orthorhombic ordered AlAs0.8Sb0.2 [No. 44] (with the lattice vectors of Ga5As4Sb) was studied in MN15, where its theoretical direct band gap equals 2.818 eV.
Within r2SCAN meta-GGA, Cd2Br3Cl3 [C2] (at 1.5 GPa) is found to have a mean atomic volume of 28.2 Å³/atom.
tetragonal niobium rhodium silicide (Nb2RhSi2) [No. 127] was studied in r2SCAN+D3(BJ)-ATM, where its heat of formation equals -0.76 eV atom⁻¹.
Within MN15-L, tetragonal strontium silver sulfide (SrAg2S2) [No. 139] is found to have a theoretical direct band gap of 1.409 eV.
LaZn2GaGe [Imm2] was studied in r2SCAN meta-GGA, where its mean atomic volume equals 19.6 Å³/atom.
cubic ordered BaZr0.5Ti0.5O3 [No. 225] was studied in RPA@r2SCAN (remark: doubtful: the cell and its end members may not have kept one structure), where its energy relative to the composition-weighted average of BaTiO3 and BaZrO3 in their R3m forms equals 3.646 meV atom⁻¹.
rhombohedral K3TeO3F3 [No. 146] was studied in SevenNet-l3i5 (machine-learned potential), where its bulk modulus B_0 equals 30 GPa.
tetragonal lutetium tungsten oxide (Lu2WO6) [No. 121] was studied in B1WC, where its theoretical electronic band gap equals 5.48 eV.
rhombohedral barium copper silicide (BaCu3Si) [No. 160] was studied in HSE06 hybrid DFT, where its theoretical electronic band gap equals 0.00 eV.
tetragonal strontium hafnium nitride (SrHfN2) [No. 129] was studied in AM05, where its theoretical direct band gap equals 1.402 eV.
orthorhombic ordered Al1.5Ga0.5SbBi [No. 42] was studied in MACE-MPA-0 (machine-learned potential), where its mean atomic volume equals 31.4 Å³/atom.
hexagonal cesium lithium sulfide (CsLiS) [No. 187] was studied in r2SCAN meta-GGA, where its CBM effective mass equals 0.36 m₀.
tetragonal calcium chromium manganese phosphide (CaCrMnP2) [No. 119] (under biaxial strain of -3% in the (100) plane) was studied in r2SCAN meta-GGA (remark: doubtful), where its mean atomic volume equals 15.8 Å³/atom.
orthorhombic ordered Ga0.5Al0.5P0.5Sb0.5 [No. 17] was studied in DFT (PBEsol), where its bulk modulus B_0 equals 66 GPa.
tetragonal intermetallic CuZnAl4 [No. 141] was studied in r2SCAN meta-GGA, where its mean atomic volume equals 16.4 Å³/atom.
Within HSE06+BSE, tetragonal Li7O2I3 [No. 139] (with the lattice vectors of Li7O2Br3) is found to have an index of refraction n at a wavelength of 589 nm accounting for electron-hole attraction of 2.335.
Within vdW-DF3-opt2, monoclinic ordered Zn0.25Cd0.5Hg0.25S0.75Se0.25 [No. 6] (remark: doubtful: the gap is so narrow that the bands may be inverted) is found to have a directionally averaged hole effective mass (harmonic mean) of 0.113 m₀.
Within rSCAN, tetragonal Cd2SPo [No. 122] is found to have a heat of formation of -0.54 eV atom⁻¹.
tetragonal MgB2GeN4 [No. 121] was studied in r2SCAN meta-GGA, where its heat of formation equals -0.58 eV atom⁻¹.
Within r2SCAN meta-GGA, SrSnO3 [C2/m] (on the lattice of CaSnO3) is found to have a lowest ω_opt(Γ) (< 0 if imaginary) of 75.14 cm⁻¹, a mean high-frequency relative permittivity of 3.628 and a n_∞ (orientational average) of 1.905.
monoclinic ordered Rb0.5Cs0.5ISe3 [No. 6] was studied in HSE06 hybrid DFT, where its CBM effective mass equals 0.40 m₀.
Within r2SCAN meta-GGA, CdZnIn4O8 [F-43m] (remark: without LO-TO splitting) is found to have a highest Γ-point phonon frequency of 632 cm⁻¹.
Within r2SCAN meta-GGA, monoclinic platinum iridium silicide (Pt3IrSi2) [No. 8] is found to have a mean atomic volume of 15.1 Å³/atom.
Within DFT (PBEsol), Li2HgGeTe4 [I-42m] is found to have a directionally averaged hole effective mass (harmonic mean) of 0.211 m₀, a shear modulus (VRH average) of 9.03 GPa, an isotropic Young's modulus in the Voigt–Reuss–Hill (VRH) scheme of 24.52 GPa, a C11 of 41.65 GPa and a C12 of 28.66 GPa.
B2 CoAl [No. 221] was studied in DFT (PBEsol), where its DOS within ~0.4 eV of E_F equals 0.505 states/eV per atom, its shear modulus (VRH average) equals 126.3 GPa, its isotropic Young's modulus in the Voigt–Reuss–Hill (VRH) scheme equals 311.5 GPa, its Γ-point frequency of the computational cell's topmost phonon branch equals 370.8 cm⁻¹, its Poisson's ratio (Voigt–Reuss–Hill average) equals 0.233 and its longitudinal wave speed c_L in a polycrystal equals 7.562 km s⁻¹. Experimentally, it has a Young's modulus of 294 GPa (B2).
Within r2SCAN meta-GGA, rhombohedral rubidium chromium sulfide (RbCrS2) [No. 160] is found to have a lowest ω_opt(Γ) (< 0 if imaginary) of 86.75 cm⁻¹.
tetragonal ordered Ge0.125Si0.875 [No. 121] (under biaxial strain of +1% in the (001) plane) was studied in Tersoff (force field), where its strain energy equals 1.782 meV atom⁻¹ and its average in-plane stress (σ_xx + σ_yy)/2 (tensile > 0) equals 1.394 GPa.
Within DFT-LDA, trigonal indium bismuth telluride (In2Bi2Te5) [No. 164] is found to have a mean atomic volume of 30.4 Å³/atom.
trigonal scandium silver sulfide (ScAgS2) [No. 156] was studied in r2SCAN meta-GGA (remark: without LO-TO splitting), where its highest Γ-point phonon frequency equals 357 cm⁻¹.
orthorhombic ordered Cd0.5Mg0.5S0.75Se0.25 [No. 38] was studied in DFT (PBEsol), where its lowest ω_opt(Γ) (< 0 if imaginary) equals 38.63 cm⁻¹, its mean high-frequency relative permittivity equals 5.299, its lattice thermal conductivity at 300 K, averaged over x, y and z equals 7.307 W/(m K), its directionally averaged lattice thermal conductivity at 300 K without isotope scattering equals 7.517 W/(m K) and its n_∞ (orientational average) equals 2.302.
monoclinic ordered Ac2Se0.5S1.5Te [No. 8] was studied in DFT (PBEsol), where its longitudinal wave speed c_L in a polycrystal equals 3.462 km s⁻¹, its polycrystalline transverse sound velocity equals 1.790 km s⁻¹ and its Θ_D (elastic) equals 186.6 K.
Within r2SCAN meta-GGA, cubic intermetallic ScHfRuCu [No. 216] is found to have a ρ(300 K) of 14.3 μΩ cm.